Calculated properties

| Formula | System | Method | Remark | Energy of solution of Mg from B1 MgO, releasing monoclinic ZrO2 [eV per Mg] |
|---|---|---|---|---|
| m-ZrO2 (-111) slab in vacuum (P21/c, 6 cation layers) | bare slab, 1 Mg_Zr + 1 V_O per 44 Å² cell, Mg in the 2nd cation layer | one-shot HSE06 on r2SCAN+rVV10 orbitals and geometries | not checked against measurements; includes a move of the O vacancy to the surface | 1.216 |